Simulation summary

crystal	space group	case	lab value	functional	result
corundum-type In2O3	R-3c	-	optical gap 3.7 eV (corundum (α))	LDA	calculated band gap Eg 1.1 eV
BaSrTi2O6	P4/mmm	uniaxial strain ε = +0.8% along [001]	-	PET-MAD-S 1.6 (machine-learned potential)	energy difference ΔE with respect to the unstrained lattice 0.600 meV per atom; uniaxial tensile stress (negative in compression) 2.004 GPa
HfZrV2S8	P2/m	+6.75% shear strain between [010] and [100]	-	TPSS	magnetization M 0.2 μB/atom
Ti2Ta2Co5Ni	P4mm	uniaxial strain ε = +2% along [001]	-	PET-OMat-S (machine-learned potential)	energy difference ΔE with respect to the unstrained lattice 2.947 meV per atom; uniaxial tensile stress (negative in compression) 3.517 GPa
Ga6P5As	Pmm2	under biaxial strain of -0.8% in the (100) plane	-	PBE	longest P–neighbour distance in the first coordination sphere 2.391 Å; out-of-plane strain ε⊥ for the (100) orientation 0.416 %
NbTaSiGe	Pmmm	-	-	PET-MAD-S 1.6 (machine-learned potential)	bulk modulus B 159 GPa
Ba2ZrTaO6	P4/mmm	-	-	PBEsol	cell volume per atom 14 Å³ per atom
Cd4HfSnO8	P2/m	+1% biaxial strain in the (010) plane	-	PBEsol	me* 0.16 mₑ